We ran r2SCAN+rVV10 on triclinic C₃₄H₂₈Cl₄Cu₂N₂O₈ (P1̄) and found that its stiffness coefficient c11 is 44.4 GPa, its stiffness coefficient c12 is 7.3 GPa, its stiffness coefficient c13 is 3.7 GPa, its stiffness coefficient c22 is 18.7 GPa, its stiffness coefficient c23 is 3.3 GPa and its stiffness coefficient c33 is 27.2 GPa. We ran r²SCAN on hexagonal HfSn₆V₆ (P6/mmm) and found that its stiffness coefficient c11 is 228 GPa, its stiffness coefficient c12 is 55.4 GPa, its stiffness coefficient c13 is 48.6 GPa, its stiffness coefficient c33 is 259 GPa and its stiffness coefficient c44 is 77.7 GPa. We ran r²SCAN on orthorhombic CaMgZn (Pnma) and found that its stiffness coefficient c44 is 37.4 GPa, its stiffness coefficient c55 is 16.1 GPa and its stiffness coefficient c66 is 31.3 GPa. We ran r²SCAN on monoclinic Ag₅LaS₄ (C2/m) and found that its stiffness coefficient c46 is -4.2 GPa. When RhTiRuSe4 (Cm) is calculated with r²SCAN, the stiffness coefficient c11 is 148 GPa, the stiffness coefficient c12 is 72.7 GPa, the stiffness coefficient c13 is 59.3 GPa, the stiffness coefficient c22 is 160 GPa, the stiffness coefficient c23 is 87.2 GPa and the stiffness coefficient c33 is 183 GPa. We ran r2SCAN+rVV10 on orthorhombic Cs₃Na₂P₃Sn (Cmce) and found that its stiffness coefficient c44 is 10.4 GPa, its stiffness coefficient c55 is 8.3 GPa and its stiffness coefficient c66 is 18.0 GPa. We ran r²SCAN on orthorhombic ORuZr₃ (Cmcm) and found that its stiffness coefficient c44 is 40.2 GPa, its stiffness coefficient c55 is 97.2 GPa and its stiffness coefficient c66 is 98.6 GPa. When tetragonal CoErIn₅ (P4/mmm) is calculated with r²SCAN, the stiffness coefficient c11 is 138 GPa, the stiffness coefficient c12 is 45.2 GPa, the stiffness coefficient c13 is 51.1 GPa, the stiffness coefficient c33 is 136 GPa, the stiffness coefficient c44 is 35.0 GPa and the stiffness coefficient c66 is 43.3 GPa. We ran r²SCAN on monoclinic Cs₂H₃O₈PSe (P2₁/c) and found that its stiffness coefficient c11 is 27.0 GPa, its stiffness coefficient c12 is 8.5 GPa, its stiffness coefficient c13 is 20.2 GPa, its stiffness coefficient c22 is 45.3 GPa, its stiffness coefficient c23 is 13.7 GPa and its stiffness coefficient c33 is 29.0 GPa. When C22H24CuN4O4 (P-1) is calculated with r2SCAN+rVV10, the stiffness coefficient c44 is 6.9 GPa, the stiffness coefficient c55 is 12.4 GPa, the stiffness coefficient c66 is 11.3 GPa, the stiffness coefficient c14 is 4.2 GPa, the stiffness coefficient c15 is 4.2 GPa and the stiffness coefficient c16 is -7.2 GPa. When t-CPPD (Ca₂P₂O₇·2H₂O) is calculated with r²SCAN, the stiffness coefficient c45 is -0.5 GPa, the stiffness coefficient c46 is 1.2 GPa and the stiffness coefficient c56 is 2.2 GPa. When Tl2SiSe3 (P-1) is calculated with r2SCAN+rVV10, the stiffness coefficient c45 is 2.6 GPa, the stiffness coefficient c46 is -0.8 GPa and the stiffness coefficient c56 is -3.2 GPa. We ran r²SCAN on cubic CuSe₄Ti₂ (Fd3̄m) and found that its stiffness coefficient c11 is 117 GPa, its stiffness coefficient c12 is 64.7 GPa and its stiffness coefficient c44 is 36.0 GPa. When monoclinic Ca₂S₆Y₃ (C2/m) is calculated with r²SCAN, the stiffness coefficient c11 is 121 GPa, the stiffness coefficient c12 is 32.0 GPa, the stiffness coefficient c13 is 36.6 GPa, the stiffness coefficient c22 is 123 GPa, the stiffness coefficient c23 is 37.1 GPa and the stiffness coefficient c33 is 97.8 GPa. When monoclinic La₄PdSSe₂ (P2/m) is calculated with r2SCAN+rVV10, the stiffness coefficient c11 is 105 GPa, the stiffness coefficient c12 is 51.1 GPa, the stiffness coefficient c13 is 55.4 GPa, the stiffness coefficient c22 is 116 GPa, the stiffness coefficient c23 is 60.0 GPa and the stiffness coefficient c33 is 105 GPa. When SrAlO(BO3) (Pccn) is calculated with r²SCAN, the stiffness coefficient c44 is 14.7 GPa, the stiffness coefficient c55 is 13.4 GPa and the stiffness coefficient c66 is 22.6 GPa. When rhombohedral Ca₂Pd₃Sn (R3̄m) is calculated with r²SCAN, the stiffness coefficient c11 is 144 GPa, the stiffness coefficient c12 is 50.2 GPa, the stiffness coefficient c13 is 67.3 GPa, the stiffness coefficient c33 is 176 GPa, the stiffness coefficient c44 is 25.3 GPa and the stiffness coefficient c14 is 8.0 GPa. When tetragonal GaPd₆Se₂ (I4mm) is calculated with r²SCAN, the stiffness coefficient c11 is 151 GPa, the stiffness coefficient c12 is 104 GPa, the stiffness coefficient c13 is 95.3 GPa, the stiffness coefficient c33 is 160 GPa, the stiffness coefficient c44 is 24.5 GPa and the stiffness coefficient c66 is 50.5 GPa. We ran r²SCAN on Mg4Pd5Cu (P4/mmm) (remark: elastically unstable) and found that its stiffness coefficient c11 is 118 GPa, its stiffness coefficient c12 is 131 GPa, its stiffness coefficient c13 is 90.8 GPa, its stiffness coefficient c33 is 168 GPa, its stiffness coefficient c44 is 65.7 GPa and its stiffness coefficient c66 is 72.0 GPa. When Cu2Mo3Se4 (P-1) is calculated with r²SCAN, the stiffness coefficient c24 is 9.3 GPa, the stiffness coefficient c25 is 4.8 GPa, the stiffness coefficient c26 is 3.5 GPa, the stiffness coefficient c34 is 25.2 GPa, the stiffness coefficient c35 is 25.0 GPa and the stiffness coefficient c36 is 5.8 GPa. We ran r²SCAN on Nb3VMo4 (Pmmm) and found that its stiffness coefficient c11 is 383 GPa, its stiffness coefficient c12 is 150 GPa, its stiffness coefficient c13 is 147 GPa, its stiffness coefficient c22 is 320 GPa, its stiffness coefficient c23 is 210 GPa and its stiffness coefficient c33 is 327 GPa. When tetragonal Al₄Ba₂Ga₃Zn (P4̄m2) is calculated with r²SCAN, the stiffness coefficient c11 is 95.4 GPa, the stiffness coefficient c12 is 27.1 GPa, the stiffness coefficient c13 is 39.8 GPa, the stiffness coefficient c33 is 94.9 GPa, the stiffness coefficient c44 is 37.4 GPa and the stiffness coefficient c66 is 40.1 GPa. We ran r²SCAN on Rh6Sn3B2Bi2 (P-62m) and found that its stiffness coefficient c11 is 237 GPa, its stiffness coefficient c12 is 104 GPa, its stiffness coefficient c13 is 98.6 GPa, its stiffness coefficient c33 is 287 GPa and its stiffness coefficient c44 is 46.9 GPa. When cubic PS₃Zr₃ (I4₁32) is calculated with r²SCAN, the stiffness coefficient c11 is 210 GPa, the stiffness coefficient c12 is 23.3 GPa and the stiffness coefficient c44 is 44.4 GPa. We ran r2SCAN+U on triclinic BaO₈TaV₂ (P1) and found that its stiffness coefficient c11 is 106 GPa, its stiffness coefficient c12 is 61.9 GPa, its stiffness coefficient c13 is 27.3 GPa, its stiffness coefficient c22 is 119 GPa, its stiffness coefficient c23 is 33.1 GPa and its stiffness coefficient c33 is 92.5 GPa. We ran r²SCAN on monoclinic F₇SiY (P2₁/c) and found that its stiffness coefficient c44 is 70.9 GPa, its stiffness coefficient c55 is 58.4 GPa, its stiffness coefficient c66 is 53.7 GPa, its stiffness coefficient c15 is 17.8 GPa, its stiffness coefficient c25 is -21.5 GPa and its stiffness coefficient c35 is 6.5 GPa. We ran r²SCAN on SmPtGa (Pnma) and found that its stiffness coefficient c11 is 143 GPa, its stiffness coefficient c12 is 83.1 GPa, its stiffness coefficient c13 is 87.7 GPa, its stiffness coefficient c22 is 185 GPa, its stiffness coefficient c23 is 109 GPa and its stiffness coefficient c33 is 168 GPa. We ran r²SCAN on Y2B5 (C2/c) and found that its stiffness coefficient c46 is -31.6 GPa. We ran r2SCAN+rVV10 on monoclinic La₆S₅ (C2/m) and found that its stiffness coefficient c11 is 121 GPa, its stiffness coefficient c12 is 42.8 GPa, its stiffness coefficient c13 is 57.0 GPa, its stiffness coefficient c22 is 120 GPa, its stiffness coefficient c23 is 55.1 GPa and its stiffness coefficient c33 is 106 GPa. When ZrPd7Ge2 (I4/mmm) is calculated with r²SCAN, the stiffness coefficient c11 is 231 GPa, the stiffness coefficient c12 is 150 GPa, the stiffness coefficient c13 is 125 GPa, the stiffness coefficient c33 is 237 GPa, the stiffness coefficient c44 is 61.6 GPa and the stiffness coefficient c66 is 84.2 GPa. We ran r2SCAN+U on monoclinic CoMgO₁₂P₄ (C2/c) and found that its stiffness coefficient c11 is 93.8 GPa, its stiffness coefficient c12 is 37.2 GPa, its stiffness coefficient c13 is 41.4 GPa, its stiffness coefficient c22 is 144 GPa, its stiffness coefficient c23 is 63.8 GPa and its stiffness coefficient c33 is 115 GPa. When monoclinic Ca₂FeO₆V (P2₁/c) is calculated with r2SCAN+U, the stiffness coefficient c44 is 117 GPa, the stiffness coefficient c55 is 104 GPa, the stiffness coefficient c66 is 91.2 GPa, the stiffness coefficient c15 is 1.1 GPa, the stiffness coefficient c25 is -2.7 GPa and the stiffness coefficient c35 is 5.0 GPa.